First-principles data

Compound	Case	Functional	Remark	Result
diffusion of the interstitial N along the (011) twin boundary in MnP-type NiSi	-	r2SCAN	not checked against measurements; some host atoms leave their sites in the lowest form	activation energy for migration along [100] 1.22 eV; activation energy for migration along [01-1] 1.22 eV; lowest-direction migration energy relative to bulk 0.33 eV; migration barrier in the easiest direction minus the bulk's, plus the segregation energy -0.15 eV
magnesium-doped zinc blende ZnS, 16.7 at.% on the cation sublattice	stress-free, one quasi-random Zn40Mg8S48 cell	r2SCAN+rVV10	-	ECN(Zn) 4.0; average length of bonds to Zn 2.331 Å; ECN(Mg) 4.0; average length of bonds to Mg 2.418 Å; ECN(S) 4.0; average length of bonds to S 2.343 Å
gaseous YCl2(NMe2)	name: dichloro(dimethylamido)yttrium	binary-encounter-Bethe (BEB) theory on G0W0 levels//ωB97X-D3(BJ)	not checked against measurements	total electron-impact ionization cross section at 10 eV 0.183 Å²; total electron-impact ionization cross section at 12 eV 0.860 Å²; total electron-impact ionization cross section at 15 eV 3.62 Å²; total electron-impact ionization cross section at 20 eV 8.30 Å²; total electron-impact ionization cross section at 30 eV 14.4 Å²; total electron-impact ionization cross section at 50 eV 19.3 Å²
Si–N bond cleavage by aqueous H2F3⁻ in the silicon nitride cluster model Si(NHSiH3)(NH2)2-NH2	3 further explicit waters, etchant at 1 mol/L, associative path	ωB97M-V/SMD//B3LYP-D4	this method missed its lab check; the change with temperature is unreliable; ωB97M-V's Si-N barriers are far below those from measured etch rates	Δ‡G at 80 °C (greatest increase from the reactants or any preceding local minimum) 21.4 kJ/mol; decadic logarithm of the Eyring–Polanyi rate per bond in s⁻¹ at 80 °C with etchant at 1 mol dm⁻³ 9.7
reaction Ru(dmpd)2* → Ru(dmpd)* + dmpd* on Ru(10-11)	dmpd: 2,4-dimethylpentadienyl	RPBE//rev-vdW-DF2	the path may rise further; only an estimate, as no saddle converged; the reactant is unbound in this method, so this means little	barrier height from the adsorbed reactant to the transition state 0.34 eV
In-Ga-Zn oxide (amorphous, 2:3:1 metal atomic ratio)	In atom (with a share of the trapped electrons; neighbours O at 2.16, 2.16, 2.26 and 2.54 Å; nearest metal Ga at 2.67 Å; 1.78 Å from the defect) at an O vacancy holding one H (charge -1; as H on metal; the missing O was bonded to 1 In and 2 Ga; nearest metals In at 1.8 Å, Ga at 1.8 Å, Ga at 2.4 Å, Zn at 2.8 Å and In at 2.9 Å)	HSE06 ΔSCF on r2SCAN geometries	not checked against measurements; a learned potential made the glass; metals trap two of the electrons, and in HSE06 such forms are almost never as stable as charge +1; without the cell's charged background, about 0.2 eV higher per unit of positive charge	In 3d chemical shift in binding energy, referenced to the average of all In sites in the defect-free film 0.07 eV
the gas-phase dissociative ionization e⁻ + Sc(OH)(OiPr)2 → Sc(OiPr)2⁺ + OH + 2 e⁻	-	PBE0-D3(BJ)//ωB97X-D3(BJ)	not checked against measurements	thermochemical threshold at 0 K 10.73 eV
In-Ga-Zn oxide (amorphous, 1:2:1 metal atomic ratio)	O atom (bonded to 2 In, 1 Ga and 1 Zn; to 2 In and 2 Ga without the defect; 2.42 Å from the defect) at an O vacancy (charge 0; the missing O was bonded to 1 In and 2 Zn; nearest metals Zn at 1.6 Å, In at 1.6 Å, Zn at 1.9 Å, Ga at 3.4 Å and Ga at 3.6 Å)	r2SCAN	not checked against measurements; a learned potential made the glass; with the core hole its sign may differ	initial-state ΔBE(O 1s) vs. the O mean in the defect-free film -0.21 eV; initial-state chemical shift of the O 1s XPS binding energy from the same atom's defect-free value -0.32 eV